Computed values

PBE predicts that Cu2 Zn1 Zr1 in Fm-3m has a density of 7.83 g/cm³, an energy above competing phases of -22 meV/atom, a cohesive energy of 3.82 eV/atom and a states at Fermi level of 0.34 per eV per atom.
HSE06 gives Li2Po in Fm-3m a computed band gap of 2.65 eV.